DFT results

When the gas-phase dissociation nPrNH2 → NH2CH2CH2 + CH3 (parent molecule: propylamine) is calculated with ωB97M-V//ωB97X-D3(BJ) (remark: not checked against measurements), the BDE(0 K) is 3.79 eV.
When the gas-phase dissociation IrCp(CO)(CNMe) → IrCp(CNMe) + CO (CNMe: methyl isocyanide) is calculated with B2GP-PLYP-D3(BJ)//ωB97X-D3(BJ) (remark: not checked against measurements; a ground state's spin is unsure), the BDE(0 K) is 3.29 eV.